Calculations on Sc on Al's site next to Ti on Al's site in wurtzite AlN (space group P63mc) (charge -1, spin 1, about Cs symmetry, nucleus: Al with 4 N at 1.84 to 1.90 Å, 3.16 Å from the atom with the most spin, mean of 2 alike) with DFT-HSE06 (remark: the isotropic part lacks core polarization) yield an isotropic ²⁷Al hyperfine coupling a of 5.00 MHz and an axial ²⁷Al hyperfine coupling b (A∥ = a + 2b) of 0.57 MHz.